Computed values

Crystal	Space group	System	Theory	Remark	Result
TaMoS3Se	#156	-2% [1-100] uniaxial strain	DFT-LDA	-	density of states N(E) averaged over approximately EF ± 0.2 eV 0.444 states/eV per atom; strain energy per atom 4.418 meV/atom; applied uniaxial stress (σ > 0 for tension) -3.838 GPa
NbSnS2	#194	-	r²SCAN	doubtful	density of states N(E) averaged over approximately EF ± 0.2 eV 0.340 states/eV per atom
HfTi3N4	#65	ε_biax = +3% in the (100) plane	TPSS	-	density of states N(E) averaged over approximately EF ± 0.2 eV 0.434 states/eV per atom
TaWMo	#42	ε_biax = -0.8% in the (001) plane	GGA-PBEsol	-	density of states N(E) averaged over approximately EF ± 0.2 eV 0.458 states/eV per atom; mean Fermi velocity ⟨vF⟩ 8.184 10⁵ m/s
Cu2Bi2PNCl2	#160	under 1.5 GPa	rVV10	-	density of states N(E) averaged over approximately EF ± 0.2 eV 0.657 states/eV per atom
HfSi3C3Sn	#156	-	GGA-PBEsol	-	density of states N(E) averaged over approximately EF ± 0.2 eV 0.337 states/eV per atom
AgCu5Sn2	#25	+1.6% (001) biaxial strain, out-of-plane dimension fixed	GGA-PBEsol	-	density of states N(E) averaged over approximately EF ± 0.2 eV 0.249 states/eV per atom; half-trace of the in-plane stress tensor (compression negative) 3.964 GPa
Sn3SiGe4	Cm	-0.75% uniaxial strain along [010]	GGA-PBEsol	-	density of states N(E) averaged over approximately EF ± 0.2 eV 0.118 states/eV per atom; strain energy per atom 0.391 meV/atom; applied uniaxial stress (σ > 0 for tension) -0.531 GPa
CrNiTe2	#164	-	GGA-PBEsol	-	density of states N(E) averaged over approximately EF ± 0.2 eV 0.644 states/eV per atom; mean Fermi velocity ⟨vF⟩ 3.904 10⁵ m/s; spin polarization around the Fermi energy 36.03 %; largest single-site spin moment (m_max) 2.625 Bohr magnetons
ZrTi4N5	#166	-	GGA-PBEsol	-	density of states N(E) averaged over approximately EF ± 0.2 eV 0.401 states/eV per atom
HfZrSe2Te2	-	sheet, +6% uniaxial strain along a shortest lattice vector	WC	-	density of states N(E) averaged over approximately EF ± 0.2 eV 0.079 states/eV per atom
Ba2BiNbO6	#123	at the lattice parameters of Pb2BiNbO6	WC	-	density of states N(E) averaged over approximately EF ± 0.2 eV 0.135 states/eV per atom
Fe5Co4Pd	#83	-	r²SCAN	-	density of states N(E) averaged over approximately EF ± 0.2 eV 0.683 states/eV per atom; spin polarization around the Fermi energy -64.40 %; largest single-site spin moment (m_max) 3.037 Bohr magnetons
RuCoAl2	P4/mmm	at 3 GPa	GGA-PBEsol	-	density of states N(E) averaged over approximately EF ± 0.2 eV 0.538 states/eV per atom; mean Fermi velocity ⟨vF⟩ 4.043 10⁵ m/s
ScTiBiAlO6	#146	ε_biax = +1.6% in the (0001) plane	DFT-LDA	-	density of states N(E) averaged over approximately EF ± 0.2 eV 0.361 states/eV per atom; largest single-site spin moment (m_max) 0.000 Bohr magnetons
Nb6CN2	P-3m1	-1% biaxial strain in the (0001) plane	AM05	doubtful: the average over energy may be far from the value at the Fermi level itself, and can even change the other way	density of states N(E) averaged over approximately EF ± 0.2 eV 0.432 states/eV per atom